Simulation summary

1. α-Al(110) on hexagonal GaN(11-20), lattice match 2: r2SCAN+rVV10 (remark: this method failed a lab check: work of separation) interfacial work of separation 2.01 J/m^2
2. rhombohedral PdCoO2(0001) on hexagonal Pr(0001): r2SCAN+rVV10 interfacial work of separation 5.26 J/m^2, shortest interatomic distance across the interface 2.28 angstrom, work function difference (PdCoO2 minus Pr) 4.52 eV
3. InAlN (37.5% In)/AlGaN (12.5% Al) heterojunction, (0001) orientation, at the in-plane lattice constant of In0.375Al0.625N: HSE06 with spin–orbit coupling calculated Eg(In0.375Al0.625N) 2.85 eV, calculated Eg(Al0.125Ga0.875N) 3.05 eV
4. 1T-PdTe2(0001) on hexagonal WC(10-10): r2SCAN+rVV10 interfacial work of separation 1.37 J/m^2, shortest interatomic distance across the interface 2.21 angstrom, work function difference (PdTe2 minus WC) -0.583 eV